Calculated properties

| crystal | space group | case | theory | remark | result | measured |
|---|---|---|---|---|---|---|
| SnCo2Y | Fm-3m | - | HSE06 | - | magnetization M 0.83 Bohr magnetons per atom | - |
| Bi4Mg4Rb3K | I4mm | - | HSE06 | - | ρ 4.781 g/cm^3; average nearest-neighbor distance 3.246 angstrom; lattice parameter a 7.004 angstrom; lattice parameter c 17.40 angstrom; average distance between Rb and its 9 nearest neighbours 3.856 angstrom; average distance between K and its 9 nearest neighbours 3.800 angstrom | - |
| BaSrGe | F-43m | - | r2SCAN | - | ρ 4.066 g/cm^3; average nearest-neighbor distance 3.405 angstrom; lattice parameter a 7.863 angstrom; average Ge-site bond length (8 nearest neighbors) 3.405 angstrom | - |
| rhombohedral FeBiO3 | R3c | [0001] axis strained uniaxially by -1.5% | PBEsol | without LO-TO splitting | top zone-centre optical mode 565 cm-1 | unstrained FeBiO3 (rhombohedral R3c): highest zone-centre phonon 525 cm⁻¹ (bulk sample, E mode, Raman spectroscopy) |
| CaS3 | Aea2 | - | r2SCAN | - | theoretical lowest direct bandgap 1.208 eV | - |
| YScS3 | R3c | - | PET-OMat-S (machine-learned potential) | - | elastic stiffness coefficient c44 35.33 GPa; polycrystalline Poisson's ratio ν (Hill average) 0.326; speed of sound (longitudinal, polycrystalline) 5.821 km s⁻¹; vt (polycrystal) 2.960 km s⁻¹; Debye temperature from elastic constants 346.2 K | - |
| ScBa2O3 | Immm | [001] axis strained uniaxially by +1.5% | MACE-MPA-0 (machine-learned potential) | without LO-TO splitting | top zone-centre optical mode 374 cm-1 | - |
| BiLiRb2 | Cmcm | - | WC | - | theoretical Eg 0.33 eV | - |
| YLuCo2C2 | Fmmm | - | PBEsol+DMFT | - | maximum long-time d-shell magnetic moment in the paramagnetic phase 0.651 Bohr magnetons; largest instantaneous d-shell moment m_inst 1.538 Bohr magnetons; quasi-particle mass in units of the bare band mass 2.126 | - |
| CuPt2Mo4Nb | P-4m2 | - | HISS | - | volume per atom 15.0 Å3/atom | - |
| Cd2Hg2SSe3 | P3m1 | - | HSE06 | - | theoretical Eg 0.60 eV | - |
| GaNaCs2Cl6 | Fm-3m | - | evGW0@r²SCAN | - | theoretical Eg 6.12 eV | - |
| ZnSe | - | +2.25% uniaxial deformation along [110], cell otherwise fixed | CHGNet 0.3.0 (machine-learned potential) | - | strain energy 2.567 meV/atom; applied uniaxial stress (σ > 0 for tension) 1.532 GPa | - |
| tetragonal TiPbO3 | P4mm | - | HSE06 | - | theoretical lowest direct bandgap 3.878 eV | - |
| Sn3Si2C3 | Fmm2 | - | r2SCAN | without LO-TO splitting | top zone-centre optical mode 948 cm-1 | - |
| BiYSe2F2 | Pm | - | r²SCAN+D3(BJ) | - | ρ 6.751 g/cm^3; average nearest-neighbor distance 2.429 angstrom; average distance between Bi and its 3 nearest neighbours 2.580 angstrom; average distance between Y and its 3 nearest neighbours 2.217 angstrom | - |